compound  space group  system  theory  remark  result
gas-phase reaction Hf(MeCp)2(CH3)2 + cyclo[NHSiH2NHSiH2] → Hf(NHSiH2NHSiH2(cyclo[C(CH3)CHCHCHCH]))(MeCp)(CH3)2  -  second reactant: a molecular model of a silazane ring of two Si; surface modeled: silicon nitride  r2SCAN-D4//ωB97X-D3(BJ)  not checked against measurements; the new group bends back onto the metal, which a surface may not allow; a structure keeps a stray imaginary mode  ΔH_rxn at 298 K 10.7 kJ/mol
clean Mo(110)  -  band of the symmetric stretch of H bonded to Mo and Si (mixed with the antisymmetric stretch of H bonded to Mo and Si; 2 modes per cell) at the reacting site after the step SiH4 → SiH3* + H*, in-plane cell area of 1.1 nm²  rev-vdW-DF2  not checked against measurements; the product may have lower forms  integrated IR absorption intensity per cell, polarised along the surface normal 21 km/mol
1,5-cyclooctadiene on the (100) face of Ir  -  cod: 1,5-cyclooctadiene  rev-vdW-DF2  -  shortest adsorbate-to-substrate C–Ir bond distance 2.14 Å; max. C-C bond length (adsorbate) 1.54 Å
C:Hf₀.₅Zr₀.₅O₂ (antipolar Pbca, C on 3.12% of anion sites, compensating V_O on 3.12% of O sites)  -  fully relaxed, single Hf₁₆Zr₁₆C₂O₆₀ SQS  LDA  not checked against measurements  min(apc, bpc, cpc) 5.000 Å; pseudocubic lattice parameter bpc, with apc ≤ bpc ≤ cpc 5.041 Å; longest pseudocubic lattice parameter 5.169 Å
SiBrI* dissociation into SiI* + Br* on ScSi(010) (Sc/Si termination, c < a < b setting)  -  -  optB88-vdW//rev-vdW-DF2  the same calculation in rev-vdW-DF2 missed its lab check; no saddle was found on the path; further bonds break past the saddle  energy barrier of the proposed pathway from the adsorbed reactant 0.16 eV
aqueous conversion of [Sc(NH2O)(H2O)5]²⁺ (distorted pentagonal bipyramidal, singlet, ligand bound by 1 O on N and 1 amine N) to [Sc(NH2OH)(OH)(H2O)4]²⁺ (octahedral, singlet, ligand bound by 1 O on N, protonated at amine N)  -  balanced by liquid water; ligand, in any protonation state: hydroxylamine  ωB97M-V/SMD//B3LYP-D4 with no outer waters  not checked against measurements  standard ΔG at 25 °C 15.5 kJ/mol
beta-Ga2O3  C2/m  Pb on Ga's site, charge 0, spin 1/2, on the Ga site with 6 O at a mean 2.00 Å, about Cs symmetry  DD-PBE0 on HSE06 geometries  this charge is never the stable one  total gallium spin population 0.02 electrons; total oxygen spin population 0.68 electrons; total lead spin population 0.30 electrons
unsupported 6-cation-layer (010) slab cleaved from ferroelectric o-ZrO₂ (Pca21)  -  polarization along c, NH substituted for O on both surfaces, 1 per surface per 27 Å² cell  LDA on r2SCAN+rVV10 geometries  not checked against measurements; the bare film is only metastable  ΔE per O → NH substitution vs. the bare slab (NH₃ in, H₂O out, negative if favorable) 1.446 eV
an O vacancy near the interface of amorphous La2O3 on amorphous HfO2  -  3.5 Å into the amorphous La2O3 from interface 1, at a site bonded to 4 La  HSE06  one site in one model; a metastable level; the glass itself may hold the carrier; includes a wider rearrangement of the stack; not converged with the cell's size; this method missed its lab check  E(0/-1) − EV, with EV of amorphous HfO₂ 5.29 eV; conduction band minimum of amorphous HfO₂ minus the (0/-1) charge transition level 0.27 eV
Hf₀.₅Zr₀.₅O₂ (polar orthorhombic, No. 29) doped with La and W on 6.25% and 3.12% of the cation sites respectively  -  zero stress, one Zr₁₅Hf₁₄La₂WO₆₄ SQS supercell, coherent switching path through the t-phase  r2SCAN  the same calculation in r2SCAN+rVV10 missed its lab check; real films switch at far lower fields  intrinsic coercive field from the maximum slope of the switching path, forward 9.8 MV/cm; intrinsic Ec from the steepest slope of the path (backward) 11.2 MV/cm
HfZrO4  Pc  La on Zr's site next to interstitial H, polar orthorhombic phase, Hf and Zr in alternate (001) planes, charge -1, spin 1/2, about C1 symmetry, nucleus: Zr with 7 O at 2.08 to 2.21 Å, 3.29 Å from the atom with the most spin  HSE06  not checked against measurements; this charge is never the stable one; the sign means little, as η is near 1  CQ(⁹¹Zr) -11.2 MHz; asymmetry parameter η 0.90
Ge(110) with a monolayer of H (one on each outermost Ge atom)  -  etch step (*Ge)(*GeH)2GeBr + HBr(g) → (*Ge)(*GeH)GeBr2 + *GeH2 (HBr breaking the Ge-Ge chain bond), simulation cell of 1.36 nm²  r2SCAN+rVV10  its k-points omit Γ, so the gap may be too wide  vacuum-referenced highest occupied eigenvalue of the slab prior to the step -5.20 eV; E_LUMO − E_vac of the slab before reaction -3.09 eV; E_HOMO − E_vac of the slab (after the step, any gaseous product desorbed) -5.38 eV; lowest unoccupied energy level of the slab relative to vacuum after the reaction step and removal of any gaseous product -3.93 eV
a Ge vacancy near the interface of SiO2 on Si0.5Ge0.5(001) strained to Si  -  4.9 Å into the Si0.5Ge0.5 from interface 2, at a site bonded to 2 Ge + 2 Si  r2SCAN  one site in one model; one charge is only metastable; not converged with the cell's size; the same calculation in HSE06 missed its lab check  +1/0 trap level above the Si₀.₅Ge₀.₅ valence band edge -0.34 eV; 0/-1 trap level above the Si₀.₅Ge₀.₅ valence band edge -0.04 eV
the reaction SiH3Cl* → SiH3* + Cl* on Ru/Si-terminated CsCl-type RuSi(110) precovered with 7.2 Cl per nm²  -  0.97 nm² cell  harmonic transition-state theory on rev-vdW-DF2  this method missed its lab check on clean surfaces' barriers; the layer rearranges into a higher form than its reference, and a lower one may exist; the saddle has no imaginary mode on a rigid slab; the surface itself rearranges  decadic logarithm of the forward rate coefficient in s⁻¹ at 200 °C 2.7; decadic logarithm of the forward rate coefficient in s⁻¹ at 300 °C 4.4; decadic logarithm of the forward rate coefficient in s⁻¹ at 400 °C 5.6
OH-terminated Si(111) face (OH:Si = 1:1 in the top layer) after 5.2 OH per nm² are replaced by Cl  -  surface area of 1.15 nm² per cell  r2SCAN+rVV10  -  back-bond scission count per cell 0
V_O defect in the vicinity of the interface between Al₂O₃ and the In-terminated (001) surface of InAs  -  0.4 Å into the amorphous Al2O3 from interface 1, the upper cation-terminated (001) face of InAs against Al2O3, total charge 0, reaction: the O vacancy + H2 → 2 H on its cations  r2SCAN + harmonic transition-state theory  one path at one site in one model; the H2 is bound to the site; an end point may not be fully relaxed; may include a change elsewhere in the stack; only H's modes are counted, with one too many at the saddle; no tunnelling; not checked against measurements  kH/kD for the reverse reaction at 125 °C 0.9; kH/kD for the reverse reaction at 400 °C 0.9
zinc-blende gallium monoarsenide  F4̄3m, no. 216  defect pair of a Ga-on-As antisite defect and a Te-for-As substitution (Ga(As)–Te(As)), charge 0, spin 1/2, about Cs symmetry, nucleus: As with 4 Ga at 2.46 to 2.47 Å, 3.99 Å from the atom with the most spin  HSE06  the isotropic part lacks core polarization; in a test radical the isotropic part was over 25% off the all-electron value  ⁷⁵As isotropic hyperfine coupling constant a_iso 55.1 MHz; ⁷⁵As anisotropic hyperfine constant b (A∥ = a + 2b) 23.4 MHz
ZnO (zinc monoxide)  P6₃mc, no. 186  wurtzite, equibiaxial tensile strain in the (112̄0) plane, out-of-plane stress relaxed  RPBE  not checked against measurements  first-peak true stress of the perfect crystal in biaxial tension 17.3 GPa; biaxial engineering strain ε_peak corresponding to the peak stress 11.4 %
amorphous-phase Ta₇₂Ti₁₈N₁₀  -  quenched from the liquid, stationary atoms  LDA + Kubo-Greenwood on PBEsol geometries  the same calculation in r2SCAN missed its lab check on glasses; a learned potential made the glass  residual electrical resistivity 138 μΩ·cm
ZrSiO4  I41/amd  interstitial Ru, with the pure elements as reservoirs  HSE06  a lower state may be missing; an unsure finite-size correction; a hybrid suits this metal reservoir poorly; not checked against measurements  formation energy in the +5 charge state with the Fermi level at the valence band maximum -4.71 eV
β-trisilicon tetranitride  -  defect pair of a Hf-for-Si substitution and a missing N atom (Hf(Si)–v(N)), charge 0, spin 1/2, on the N site with 3 Si at a mean 1.73 Å, about Cs symmetry, nucleus: Si with 3 N at 1.75 Å, 2.76 Å from the atom with the most spin  DD-PBE0 on HSE06 geometries  -  spin density integrated over the atom's Voronoi cell 0.207 electrons
aqueous HCl etching of the Hf–O bond of Hf(OH)₃-OAl(OH)₂(H₂O) (cluster model of doped/mixed HfO₂)  -  microsolvated by 3 additional H2O, c(preassociated etchant) = 1 mol/L, direct path without an adduct  ωB97M-V/C-PCM//B3LYP-D4  this method missed its lab check; the change with temperature is unreliable; the metal has fewer neighbors than in many solids, so may react far more easily than its film; the metal may hold too few waters; ωB97M-V's barriers on metals are below measured ones; forms with a further bridge, which can be much lower, were left out  log10(k_Eyring/s⁻¹) per bond at 80 °C with 1 mol/L pre-associated etchant 5.6
gaseous IrMeF  -  name: fluoro(methyl)iridium  binary-encounter-Bethe (BEB) theory on Hartree-Fock orbitals with an ωB97M-V threshold  not checked against measurements; a ground state's spin is unsure  total ionisation cross section σ_ion for 10 eV electrons 0.0451 Å²; total ionisation cross section σ_ion for 12 eV electrons 0.371 Å²; total ionisation cross section σ_ion for 15 eV electrons 1.29 Å²
amorphous indium-zinc oxide (5:1 In:Zn)  -  O atom (bonded to 3 In at 2.06 to 2.12 Å), defect-free, melt-quenched sample 7  LAK on r2SCAN geometries  such values missed their lab check; a learned potential made the glass  ¹⁷O QCC (C_Q) 4.82 MHz
near-interfacial V_O defect containing 2 added H atoms, a-HfO₂ on a-InGa₃Zn₂O₈  -  within non-crystalline InGa₃Zn₂O₈, 0.7 Å from interface no. 1  HISS  one site in one model; a metastable level in HSE06; the passivant doesn't stay bonded at the defect; the same calculation in HSE06 missed its lab check  E(+3/+2) − EV, with EV of amorphous InGa₃Zn₂O₈ 1.93 eV
wurtzite GaN  P63mc  Ca on Ga's site next to Fe on Ga's site, charge +1, spin 5/2, about Cs symmetry, nucleus: Ga with 4 N at 1.94 to 1.97 Å, 3.17 Å from the atom with the most spin, mean of 2 alike  HSE06  the ground state is unsure; the isotropic part lacks core polarization  gallium-69 contact hyperfine constant 8.39 MHz; Ga-69 dipolar hyperfine constant A_dip (A∥ = A_iso + 2A_dip) 0.94 MHz
Hf₀.₅Zr₀.₅O₂ (polar orthorhombic Pca2₁) doped with Ba on 6.25% of the cation sublattice and charge-balanced by vacancies on 3.12% of O sites  -  one Hf₁₅Zr₁₅Ba₂O₆₂ quasi-random supercell as a single-domain (001) film, equibiaxial strain of 0%, Voigt axes set with 1 on the long axis and 3 on the polarization vector counted from the fluorite structure  r2SCAN+rVV10  -  electronic (clamped-ion) part of the piezoelectric coefficient e33 0.55 C/m²; ionic contribution to the piezoelectric coefficient e33 -2.12 C/m²; clamped-ion elastic stiffness C33 406 GPa
the gas-phase dissociation FeCpMe(CO)2⁺ → FeCpMe(CO) + CO⁺  -  -  ωB97M-V//ωB97X-D3(BJ)  not checked against measurements  dissociation energy at 0 K 8.08 eV
the aqueous cleavage of the Si-H bond of Si(SiH3)3-H (a cluster model of silicon) by OH⁻  -  2 further explicit waters, etchant at 1 mol/L, associative path  ωB97M-V/SMD//B3LYP-D4  this method missed its lab check; in ωB97M-V/SMD it lies below a neighboring minimum, so is no barrier from that side  Gibbs free energy of TS3 (H transfer) relative to the separated reactants at 25 °C 49.0 kJ/mol
symmetric Σ7 (321)[1̄11] tilt grain boundary in RuAl (CsCl structure) decorated with Ti on Al sites  -  solute concentration per unit boundary area: 1.0 nm⁻²  RPBE  not checked against measurements; the solute's site lies off the boundary plane  segregation energy from the same sort of site in bulk RuAl (negative if bound) at the most stable site 0.04 eV
an extra Y atom in amorphous TiSi  -  relaxed from the largest voids, mean over sites  RPBE on r2SCAN geometries  the same calculation in r2SCAN missed its lab check; a learned potential made the glass; single hops understate the barrier to diffusion  minimum single-hop barrier 2.19 eV; E_sol(TS) of the lowest-barrier hop, ref. bulk Y 2.25 eV
substitutional In on an Hf site near the amorphous HfO₂/amorphous InGaZn₄O₇ interface  -  d = 6.0 Å from interface 2 into a-HfO₂, local coordination 6 × O  TASK  one site in one model; shallow levels aren't counted  preferred charge state for a Fermi level at the valence band top of amorphous InGaZn₄O₇ 1 e; charge state of lowest formation energy at the conduction band minimum of amorphous InGaZn₄O₇ -1 e